First-principles data

Q: What does PET-OMat-S (machine-learned potential) give for Zn substituting for Mn in LaMnSiN [P4/nmm] (1 in 8)?
A: The substitution energy is 0.6 eV.

Task: estimate the DFT-LDA result for the (111) surface of bcc vanadium metal (12.0-Å-thick slab).
Answer: mean density of states in a window of roughly ±0.2 eV centred on EF 1.645 states/eV per atom

Task: estimate the DFT (PBEsol) result for ScZr₂Au₆ [C2/m].
Answer: mean density of states in a window of roughly ±0.2 eV centred on EF 0.411 states/eV per atom

Task: estimate the r2SCAN meta-GGA result for CaSb [P6₃/mmc].
Answer: mass per unit volume 4.125 g cm⁻³, average nearest-neighbor distance ⟨dNN⟩ 3.190 Å, cell parameter a 4.889 Å, c 6.295 Å and average nearest-neighbor distance for antimony atoms 3.148 Å